Simulation summary

## Cu2B2S3Se in #7, uniaxial strain ∥ [100]: +1.5%
DFT (PBEsol) results
calculated band gap E_g: 1.50 eV